Simulation summary

Q: What does PET-MAD-S 1.6 (machine-learned potential) give for a sheet of WMoO6 (-2% biaxial strain in its plane)?
A: The total energy per atom referenced to zero strain is 12.33 meV/atom and the average in-plane stress (tensile positive) is -5.784 N/m.

Task: estimate the MACE-MPA-0 (machine-learned potential) result for Mn2Fe3Ni7 (Fmmm) (+1% biaxial strain in the (001) plane).
Answer: total energy per atom referenced to zero strain 2.728 meV/atom and average in-plane stress (tensile positive) 3.784 GPa

Task: estimate the DFT (PBE) result for Hf2S3O (P21) (biaxially strained by -0.8% in the (100) plane).
Answer: total energy per atom referenced to zero strain 1.049 meV/atom and average in-plane stress (tensile positive) -1.057 GPa

Q: What does PET-OMat-S (machine-learned potential) give for SnSi5C6 (P3m1) (biaxially strained by -4.5% in the (0001) plane)?
A: The total energy per atom referenced to zero strain is 75.53 meV/atom and the average in-plane stress (tensile positive) is -25.85 GPa.

Task: estimate the DFT (PBEsol) result for Cd2HgS3 (Imm2) (-2.25% biaxial strain in (001), no Poisson relaxation).
Answer: total energy per atom referenced to zero strain 10.67 meV/atom and average in-plane stress (tensile positive) -3.203 GPa

Q: What does r2SCAN meta-GGA give for stannite Cu2HgGeS4 (biaxially strained by +0.75% in the (001) plane)?
A: The total energy per atom referenced to zero strain is 0.576 meV/atom and the average in-plane stress (tensile positive) is 0.616 GPa.

Task: estimate the MACE-MPA-0 (machine-learned potential) result for HfTiNi2Si4 (Pm) (-1% strain applied along the [100] axis).
Answer: total energy per atom referenced to zero strain 0.673 meV/atom and longitudinal stress in uniaxial tension (+) or compression (−) -1.501 GPa

Task: estimate the CHGNet 0.3.0+D3(BJ) (machine-learned potential) result for In4Te2SeS (P3m1) (-1.5% biaxial strain in (0001), no Poisson relaxation) (remark: doubtful: it relaxed to a cell whose proportions differ from the given one's by over 8%).
Answer: total energy per atom referenced to zero strain 1.788 meV/atom and average in-plane stress (tensile positive) -0.586 GPa

Q: What does PBE+D3(BJ) give for Al2PCl2Br (P2/m) (shear strain of +4.5% between the [001] and [010] directions)?
A: The total energy per atom referenced to zero strain is 1.463 meV/atom.

Task: estimate the PET-OMat-S (machine-learned potential) result for ordered Sc0.6Al0.4N (R-3m) (-0.75% strain applied along the [11-20] axis).
Answer: total energy per atom referenced to zero strain 0.609 meV/atom and longitudinal stress in uniaxial tension (+) or compression (−) -2.590 GPa

Q: What does SevenNet-l3i5 (machine-learned potential) give for TiTaAl2 (P3m1) (+2.4% biaxial strain in (0001), no Poisson relaxation)?
A: The total energy per atom referenced to zero strain is 11.33 meV/atom and the average in-plane stress (tensile positive) is 4.295 GPa.

Q: What does Tersoff (force field) give for wurtzite Si0.5Ge0.5 (P63mc) (-4.5% strain applied along the [11-20] axis)?
A: The total energy per atom referenced to zero strain is 19.34 meV/atom and the longitudinal stress in uniaxial tension (+) or compression (−) is -6.235 GPa.

Q: What does SevenNet-l3i5 (machine-learned potential) give for Li3Co2VO6 (C2/m) (-1% strain applied along the [010] axis)?
A: The total energy per atom referenced to zero strain is 0.368 meV/atom and the longitudinal stress in uniaxial tension (+) or compression (−) is -1.393 GPa.

Q: What does EAM (force field) give for TiTaMo2 (Imm2) (+2% biaxial strain in the (100) plane)?
A: The total energy per atom referenced to zero strain is 11.12 meV/atom and the average in-plane stress (tensile positive) is 5.293 GPa.

Task: estimate the MACE-MPA-0 (machine-learned potential) result for Cu2InGaO4 (P-3m1) (biaxially strained by -2.4% in the (0001) plane).
Answer: total energy per atom referenced to zero strain 10.01 meV/atom and average in-plane stress (tensile positive) -5.198 GPa

Q: What does MACE-MPA-0 (machine-learned potential) give for Mg6SeTe5 (P3m1) (shear strain of +1.8% between the [1-100] and [0001] directions)?
A: The total energy per atom referenced to zero strain is 0.355 meV/atom and the shear component of the stress tensor is 0.191 GPa.